Simulation summary

| Compound | Case | Functional | Remark | Desorption energy of the gaseous product [eV] |
|---|---|---|---|---|
| OH/H-terminated Si(100)-(2×1), one OH and one H per dimer, with the OH groups all on one side of the row | etch step (*Si)2(*SiH)Si(OH) + H2O(g) + H2O(g) → (*Si)(*SiH)Si(OH)2 + *SiH + H2O(g) (H2O breaking the Si-Si back bond, with a second H2O as the proton's relay), in-plane supercell area: 1.18 nm2 | RPBE//r2SCAN+rVV10 | not checked against measurements; a better way to the gas may need less | 0.02 |
| OH-covered SiO2 (0001) surface (α-quartz model) with 9.7 silanediol-type hydroxyls per nm², counted as OH | etch step (*O)2SiF(OH) + HF(g) + HF(g) → (*O)SiF2(OH) + *OH + HF(g) (HF breaking the Si-O back bond, with a second HF as the proton's relay), in-plane supercell area: 1.44 nm2 | r2SCAN+rVV10 | not checked against measurements; a better way to the gas may need less | 0.56 |